Simulation summary

4-layer stack of H-MoTe2 in AbA CaC AbA BaB stacking, sites lettered from the bottom, anions in capitals by rev-vdW-DF2 (remark: not checked against measurements; sensitive to the choice of valence shells) -> binding energy per pair of adjacent layers 23.20 meV Å⁻²
a parallel bilayer of CdI2-type ZnCl2 sliding from AbC AbC to AbC BcA stacking, sites lettered from the bottom, anions in capitals by r²SCAN+rVV10 (remark: not checked against measurements) -> interlayer binding energy (in AbC BcA stacking) 12.74 meV/Å²